Computed values

According to r2SCAN+rVV10, TiGeSe6 in C2/m has a hole effective mass along the b axis of 0.54 m_0, a c-axis hole effective mass of 0.63 m_0 and an effective mass of holes normal to the (100) plane of 2.5 m_0.
At the r²SCAN level, PtRh2NiFe in #11 shows a free-carrier plasma frequency of 2.89 eV, a Fermi velocity vF (rms) of 2.48 ×10⁵ m/s, a ρ·λ of 16.3 ×10⁻¹⁶ Ω m², a min. plasma freq. of 2.38 eV, a ħω_p (max) of 3.45 eV and a resistivity–mean free path product along the best axis of 12.3 ×10⁻¹⁶ Ω m².
At the r²SCAN level, AcNbO4 in I41/a shows a conduction-band effective mass of 3.50 m_0.
According to r2SCAN shifted to the HSE06 gap + SOC, La3FrF10 in #225 has a n(0) of 1.56, an optical dielectric constant of 2.43, an index of refraction at 589 nm of 1.57, a constringence of 89, a direct absorption onset at α = 1 μm⁻¹ of 8.91 eV and a theoretical excess of the optical onset over the energy gap of 0.21 eV.
According to r²SCAN, Sn5Ga2Ca4 in #10 has a minimum Ga–Ga interatomic distance of 2.68 angstrom, a dNN(Ga–Sn) of 2.91 angstrom, a minimum Sn–Sn interatomic distance of 3.14 angstrom and a dNN(Ca–Ga) of 3.19 angstrom.
At the r²SCAN level, PbCsPO4 in #62 shows a Pugh's ratio B/G of 2.23, a longitudinal wave speed cL of 2.82 km s⁻¹, a shear sound velocity of 1.49 km s⁻¹, a Debye-averaged speed of sound of 1.67 km s⁻¹, a θ_Debye of 188 K and a κph,min of 0.46 W/mK.
At the r2SCAN+rVV10 level, Zr2KTe6 in #38 shows an imaginary part of the interband dielectric function at 3 eV of 10 and an imaginary part of the interband dielectric function at 5 eV of 8.6.
According to r²SCAN, Al6NbTi in #123 has an optical absorption per unit volume of a small spherical particle in water between 400 and 700 nm of 8.1 μm²/μm³ and an optical absorption per unit volume of a small spherical particle in water between 700 and 1350 nm of 3.4 μm²/μm³.